Simulation summary

r²SCAN predicts that the point defect Ga<sub>Zn</sub> (site 2 of 5) in Zn<sub>5</sub>MgS<sub>3</sub>Te<sub>3</sub> in Pm (site fraction 1/10) has a substitution energy of 1.49 eV.